formula, symmetry, system, method, remark, result
Ni5Pt3, C2/m, -, r2SCAN, -, average DOS within approximately ±0.4 eV of the Fermi level 0.903 states/eV per atom; electron spin polarization in an energy window around EF -55.95 %; largest atomic spin magnetic moment 0.988 μB
Ca3NTe, Pm-3m, "neutral missing Ca atom, simulation box of 40 atoms", AM05, -, average DOS within approximately ±0.4 eV of the Fermi level 0.379 states/eV per atom
TiBrClI, P21/m, -, rev-vdW-DF2, doubtful: the cell's symmetry or starting geometry may have kept it from a lower structure, average DOS within approximately ±0.4 eV of the Fermi level 1.075 states/eV per atom; electron spin polarization in an energy window around EF 18.84 %; largest atomic spin magnetic moment 0.135 μB
Ga3CuAu4La2, P-4m2, "Pd incorporated on the Au sublattice (site 3 of 3), x_Pd = 5%", v2-sregTM, -, average DOS within approximately ±0.4 eV of the Fermi level 0.560 states/eV per atom
GaPtZr4, I422, "Y incorporated on the Zr sublattice, 1 in every 16 substituted", HSE06, "doubtful: the cells may differ in a second way, such as a distortion that only some of them made, so their differences needn't come from the stated change", average DOS within approximately ±0.4 eV of the Fermi level 0.777 states/eV per atom
NbTi2Si6, C222, -, PBEsol, -, average DOS within approximately ±0.4 eV of the Fermi level 0.331 states/eV per atom
InZn3Pt4Sr2, P-4m2, "Ga incorporated on the In sublattice, 1 in every 4 substituted", HSEsol, -, average DOS within approximately ±0.4 eV of the Fermi level 0.290 states/eV per atom
Y8Si5As, I-4, "neutral As-on-Si antisite (site 1 of 2), 28-atom cell", OFR2, -, average DOS within approximately ±0.4 eV of the Fermi level 0.653 states/eV per atom